Calculated properties

* monoclinic Mg8 Pd2 Rh1 [C2/m, No. 12]: r²SCAN interband ε$_2$ at 0.5 eV 94, interband ε$_2$ at 0.75 eV 59, interband ε$_2$ at 1 eV 35, interband ε$_2$ at 1.25 eV 22, interband ε$_2$ at 1.5 eV 15, interband ε$_2$ at 2 eV 10
* orthorhombic Al1 Mg5 Pd6 [Immm, No. 71]: r²SCAN interband ε$_2$ at 0.5 eV 46, interband ε$_2$ at 0.75 eV 14, interband ε$_2$ at 1 eV 6.7, interband ε$_2$ at 1.25 eV 4.5, interband ε$_2$ at 1.5 eV 3.8, interband ε$_2$ at 2 eV 5.8